ScIn₃AlN₅ in R3m was studied in GGA-PBEsol, where its compression modulus equals 147 GPa.

Within r²SCAN, Ba₂CaO₃ in C2/c is found to have a minimum first-shell distance around O of 2.183 angstrom and a maximum distance from O to its first-shell neighbors of 2.249 angstrom.

Cd₃Zn₃S₂Te₄ in Cm (+1% biaxial strain in the (001) plane) was studied in PET-OMAD-S (machine-learned potential) (remark: without LO-TO splitting), where its top zone-centre optical mode equals 272 cm-1.

Within r²SCAN, Cs2ThBr2I4 in C2/m is found to have an a-axis lattice constant of 14.10 angstrom, a lattice constant b of 8.595 angstrom, a cell length c of 6.943 angstrom, a ρ of 4.625 g/cc, a mean distance to the closest neighbouring atom of 3.145 angstrom and a conventional unit-cell parameter β of 96.06 degrees.

SrCaI₄ in P2/m (+1% biaxial strain in the (100) plane) was studied in rev-vdW-DF2, where its ΔE vs. the undeformed cell equals 0.795 meV per atom and its average in-plane stress (tensile positive) equals 0.290 GPa.

Within GGA-PBEsol, KBaSb in F-43m is found to have a computed VBM–CBM gap of 1.18 eV.

GaRhF₆ in R-3 was studied in r2SCAN+SOC, where its cell volume per atom equals 11.6 Å^3/atom.

Within r²SCAN, Ge₅C in P2₁ (+4.5% uniaxial strain along [010]) is found to have a cell volume per atom of 17.4 Å^3/atom.

CsNaPH in P3m1 was studied in MACE-MPA-0 (machine-learned potential), where its polycrystalline shear modulus in the Voigt-Reuss-Hill approximation equals 10.13 GPa, its Young's modulus (Voigt–Reuss–Hill average) equals 25.02 GPa, its second-order elastic constant C11 equals 41.66 GPa, its second-order elastic constant C12 equals 13.74 GPa, its second-order elastic constant C13 equals 7.80 GPa and its second-order elastic constant C33 equals 16.47 GPa.

HfSnGe₂O₈ in C2/m was studied in GGA-PBEsol (remark: without LO-TO splitting), where its top zone-centre optical mode equals 788 cm-1.

Within PBEsol+SOC, V2MnRu3 in P4/mmm (remark: not the ground state) is found to have a computed VBM–CBM gap of 0.00 eV.

Within GGA-PBEsol, TlCdInI₂Br₄ in C2 is found to have a frequency of the lowest Γ-point optical mode (negative values denote imaginary frequencies) of 23.76 cm-1, a mean electronic dielectric constant ε∞ of 4.685 and a n_avg (long-wavelength limit, mean over directions) of 2.164.

Within PET-MAD-S 1.6 (machine-learned potential), FrRb₂I₂Br in Cm is found to have a compression modulus of 9 GPa.

Within rMS-RPBEl, NbMoPd in P4/nmm is found to have a cell volume per atom of 16.1 Å^3/atom.

Ba₂TeO in P4/mmm was studied in r2SCANh (remark: doubtful: it includes the strain energy of another functional's geometry), where its alloy formation enthalpy from the Fm-3m parent compounds BaO and BaTe equals 572.8 meV per atom.

Within GGA-PBEsol, FrLuSe2 in R-3m is found to have a second-order elastic constant C13 of 23.81 GPa, a second-order elastic constant C33 of 85.60 GPa, a second-order elastic constant C44 of 25.66 GPa, a νH of 0.245, an isotropic aggregate VP of 3.116 km/s and a polycrystalline transverse sound velocity of 1.812 km/s.

AgAuCuTaTe₄ in P222 was studied in r2SCAN+SOC, where its mh* (harmonic average over directions) equals 0.398 m_e.

InAlN2 in P-4m2 (at 3 GPa) was studied in GGA-PBEsol, where its relative volume variation equals -1.718 %.

Sr₂Au₂GeSi in P4mm was studied in r²SCAN, where its cell volume per atom equals 24.7 Å^3/atom.

In₃GaAsN₂Sb in Cm was studied in HSE, where its near-Fermi-level density of states (DOS, window half-width ≈ 0.4 eV) equals 0.117 states/eV per atom.

NbW in P4/nmm was studied in PET-OMAD-S (machine-learned potential) (remark: without LO-TO splitting), where its top zone-centre optical mode equals 243 cm-1.

Within PET-OMAD-S (machine-learned potential), B₃N₂As in I-4m2 is found to have a cell volume per atom of 8.1 Å^3/atom.

Within r²SCAN, tetragonal zircon BiVO4 in I41/amd (+4.5% uniaxial strain along [001], other dimensions held) is found to have a computed VBM–CBM gap of 2.95 eV.

Within HSE, NaLiSe in F-43m is found to have a cell volume per atom of 22.3 Å^3/atom.

Within PET-OMat-S (machine-learned potential), CdHg2Zn2Te5 in R3m is found to have an E_f of -0.33 eV/atom.

Within HSE, MnNi₂Al₃ in P4/mmm (remark: doubtful; without LO-TO splitting) is found to have a top zone-centre optical mode of 344 cm-1.

Within AM05+SOC, LaPt₂Al in R-3m is found to have a computed VBM–CBM gap of 0.00 eV.

Within PET-OMat-S (machine-learned potential), Sn3Si4C3 in R3m (+1% biaxial strain in the (0001) plane) is found to have a ΔE vs. the undeformed cell of 1.584 meV per atom and an average in-plane stress (tensile positive) of 1.371 GPa.

Within r²SCAN, CrIr₃ in Pm-3m (-0.75% biaxial strain in the (110) plane) is found to have a cell volume per atom of 13.6 Å^3/atom.

VPd₃ in Pm-3m was studied in r²SCAN (remark: doubtful), where its near-Fermi-level density of states (DOS, window half-width ≈ 0.2 eV) equals 0.957 states/eV per atom and its spin polarization ratio near the Fermi energy equals 68.10 %.

ZrGe₂S₂Se₄ in C2 (on the lattice of ZrHf2S2Se4) was studied in HSE (remark: doubtful), where its computed Eg^dir equals 0.457 eV.

SrCu₂SiS₃Se in P1 (+0.8% biaxial strain in the (001) plane) was studied in r2SCAN+D4, where its mean electronic dielectric constant ε∞ equals 5.960 and its n_avg (long-wavelength limit, mean over directions) equals 2.441.